First-principles data

Crystal, Symmetry, Method, Theoretical band gap [eV], experiment
LiMnO₁₀Sb₃, P4₂nm, r2SCAN+U, 1.48, -
beryllium carbonate, P4₁22, HSE, 8.11, -
AlCu₂InS₄, I-4, r2SCANh, 1.94, -
F₄La₂LiO₈Ta₂Y, C2/c, HSE, 6.16, -
AlKN₄Ti₂, R-3m, HSE, 2.30, -
Ga₄S₇Sn, Pc, r²SCAN, 2.69, band gap = 3.1 eV (monoclinic)
O₄PtSr₃, Pmma, HSEsol, 2.33, -
Bi₁₃Cl₈Se₄Te₁₂, R-3m, r2SCAN+rVV10, 0.00, -
Be₇CuS₁₆TlZn₇, R3m, r²SCAN, 0.17, -
B₃O₆Sb, R32, HSE, 5.73, -
Au₆Bi₄FeHgSb₁₂, R-3, r²SCAN, 0.00, -
AlCaN₃Sn, Cc, HSE, 3.21, -
Bi₂Cd₃F₁₀O, Pm, HSE, 3.49, -
InMgO₅P, Pnnm, r2SCAN+rVV10, 3.25, -
ClHgS, P-3m1, HSE, 1.54, -
GeHfN₂Y₂, P6₃/mmc, HSE, 0.00, -